{"compound": "Sn7Au2Ni4", "system": "(001) thin film, thickness t ≈ 8 Å (ordered-cell indices), Pb substitution at the outermost Sn sites", "method": "HSE06", "mean density of states in a window of roughly ±0.2 eV centred on E_F [states/eV per atom]": 0.482}
{"compound": "tetragonal ordered MgIn0.8Al0.2(110) surface", "space_group": "P4/mmm, No. 123", "system": "t_film = 9.0 Å", "method": "MS-PBEl", "mean density of states in a window of roughly ±0.2 eV centred on E_F [states/eV per atom]": 0.427}
{"compound": "tetragonal GaFe4Hf5(110) surface", "space_group": "P4/mmm, No. 123", "system": "t_film = 8.8 Å", "method": "PBEsol", "mean density of states in a window of roughly ±0.2 eV centred on E_F [states/eV per atom]": 0.835, "near-E_F spin polarization [%]": -20.79, "largest local spin magnetic moment μ_spin [μB]": 0.673}
{"compound": "monoclinic Ga3Ni2Ca3", "space_group": "C2/m, No. 12", "method": "PBEsol", "mean density of states in a window of roughly ±0.2 eV centred on E_F [states/eV per atom]": 0.499}